First-principles data

Task: estimate the DFT-r2SCAN result for MAX-phase Ta2GaC (+1% biaxial strain in the (0001) plane).
Answer: length of lattice vector a 3.139 Å, c 13.44 Å, density ρ 12.85 g/cc, mean nearest-neighbor separation 2.339 Å, minimum first-shell coordination distance d_min of C 2.184 Å and d_max from C to its first coordination shell 2.184 Å
Experiment gives unstrained Ta2GaC (MAX phase, P63/mmc) a = 3.1, c = 13.57 Å. Experiment gives unstrained Ta2GaC (P63/mmc) a density of 13.05 g/cm³ (theoretical density from lattice parameters).

Task: estimate the HSEsol result for Zr2CrMnCo2 [Cmcm] (-3% biaxial strain in the (100) plane).
Answer: magnetic moment 0.82 μB per atom